Calculations on V2Co (I4/mcm) with PET-OMat-S (machine-learned potential) yield a lowest zone-center optical phonon frequency (negative if imaginary) of 157.4 cm⁻¹.
Calculations on titanium digermanide (I4/mmm) (lattice fixed to that of WGe$_{2}$) with DFT-PBEsol yield a lowest zone-center optical phonon frequency (negative if imaginary) of 156.3 cm⁻¹.